First-principles data

Q: What does PBE+D3(BJ) give for In$_{4}$Te$_{2}$SeS [P3m1]?
A: The volume is 31 Å³/atom.

Q: What does PET-OMat-S (machine-learned potential) give for CoNiAl$_{2}$ [P2$_{1}$] (at a pressure of 6 GPa)?
A: The volume is 12 Å³/atom.